Within PET-OMat-S (machine-learned potential), IrCo4 [No. 12] is found to have a Voigt–Reuss–Hill shear modulus of 99.56 GPa, a modulus of elasticity (Hill average) of 249.9 GPa, a Poisson's ratio (Voigt–Reuss–Hill average) of 0.255, a polycrystalline longitudinal elastic wave velocity vl of 4.996 km/s, a transverse sound velocity vt of the polycrystalline aggregate of 2.865 km/s and a θD from the mean sound velocity of 417.2 K.
Y3Sc5N8 [No. 35] was studied in DFT-LDA, where its Voigt–Reuss–Hill shear modulus equals 151.1 GPa, its modulus of elasticity (Hill average) equals 363.9 GPa and its Poisson's ratio (Voigt–Reuss–Hill average) equals 0.204.
HfV2TiO8 [No. 6] was studied in MACE-MPA-0 (machine-learned potential), where its Voigt–Reuss–Hill shear modulus equals 22.56 GPa, its modulus of elasticity (Hill average) equals 61.66 GPa, its Γ-point frequency of the computational cell's topmost phonon branch equals 868.8 cm^-1, its Poisson's ratio (Voigt–Reuss–Hill average) equals 0.367, its polycrystalline longitudinal elastic wave velocity vl equals 5.522 km/s and its transverse sound velocity vt of the polycrystalline aggregate equals 2.532 km/s.
CuInSSe [No. 156] was studied in PET-MAD-S 1.6 (machine-learned potential), where its Voigt–Reuss–Hill shear modulus equals 18.87 GPa, its modulus of elasticity (Hill average) equals 51.41 GPa, its elastic stiffness constant C11 equals 91.50 GPa, its elastic stiffness constant C12 equals 51.99 GPa, its elastic stiffness constant C13 equals 39.32 GPa and its elastic stiffness constant C33 equals 116.7 GPa.
Within PET-OMAD-S (machine-learned potential), Ga3Al2BP6 [No. 8] is found to have a Voigt–Reuss–Hill shear modulus of 51.84 GPa, a modulus of elasticity (Hill average) of 130.2 GPa, a Γ-point frequency of the computational cell's topmost phonon branch of 613.5 cm^-1 and a formation energy referenced to the R3m phases of GaBP2 and GaAlP2 of -6.453 meV atom⁻¹.
Zn2CdHg3Te6 [No. 8] was studied in MACE-MPA-0 (machine-learned potential), where its Voigt–Reuss–Hill shear modulus equals 14.91 GPa, its modulus of elasticity (Hill average) equals 39.40 GPa, its Γ-point frequency of the computational cell's topmost phonon branch equals 150.3 cm^-1, its formation energy referenced to the Cm phases of ZnHgTe2 and CdHgTe2 equals 5.933 meV atom⁻¹, its Poisson's ratio (Voigt–Reuss–Hill average) equals 0.321 and its polycrystalline longitudinal elastic wave velocity vl equals 2.954 km/s.
Within PET-MAD-S 1.6 (machine-learned potential), Ga2AlInAs2Bi2 [No. 6] is found to have a Voigt–Reuss–Hill shear modulus of 27.72 GPa, a modulus of elasticity (Hill average) of 70.15 GPa, a Γ-point frequency of the computational cell's topmost phonon branch of 312.8 cm^-1, a Poisson's ratio (Voigt–Reuss–Hill average) of 0.265, a polycrystalline longitudinal elastic wave velocity vl of 3.757 km/s and a transverse sound velocity vt of the polycrystalline aggregate of 2.123 km/s.
NiPtSi [No. 189] was studied in MACE-MPA-0 (machine-learned potential), where its Voigt–Reuss–Hill shear modulus equals 41.18 GPa, its modulus of elasticity (Hill average) equals 115.5 GPa, its elastic stiffness constant C11 equals 267.2 GPa, its elastic stiffness constant C12 equals 207.2 GPa, its elastic stiffness constant C13 equals 182.6 GPa and its elastic stiffness constant C33 equals 191.3 GPa.
Within SevenNet-0 (machine-learned potential), InGa3AsPSb2 [No. 8] is found to have a Voigt–Reuss–Hill shear modulus of 17.99 GPa, a modulus of elasticity (Hill average) of 47.62 GPa, a Γ-point frequency of the computational cell's topmost phonon branch of 289.0 cm^-1, a formation energy referenced to the Cm phases of InGa3As2Sb2 and InGa3P2Sb2 of 5.481 meV atom⁻¹, a Poisson's ratio (Voigt–Reuss–Hill average) of 0.324 and a Vickers hardness (empirical model) of 2.716 GPa.
Within MACE-MPA-0 (machine-learned potential), PdNiGeSi [No. 25] is found to have a Voigt–Reuss–Hill shear modulus of 41.89 GPa, a modulus of elasticity (Hill average) of 113.3 GPa, an elastic stiffness constant C11 of 144.7 GPa, an elastic stiffness constant C12 of 121.0 GPa, an elastic stiffness constant C13 of 93.88 GPa and an elastic stiffness constant C33 of 270.8 GPa.
Within PET-OMat-S (machine-learned potential), PtAuSn3Ge5 [No. 1] is found to have a Voigt–Reuss–Hill shear modulus of 20.53 GPa, a modulus of elasticity (Hill average) of 55.42 GPa, a Γ-point frequency of the computational cell's topmost phonon branch of 172.5 cm^-1 and a formation energy referenced to the C222 phases of PtAuSn8 and PtAuGe8 of 10.89 meV atom⁻¹.
Within PET-OMat-S (machine-learned potential), TiMoC [No. 156] is found to have a Voigt–Reuss–Hill shear modulus of 84.04 GPa, a modulus of elasticity (Hill average) of 222.8 GPa, an elastic stiffness constant C11 of 393.4 GPa, an elastic stiffness constant C12 of 131.2 GPa, an elastic stiffness constant C13 of 125.1 GPa and an elastic stiffness constant C33 of 371.3 GPa.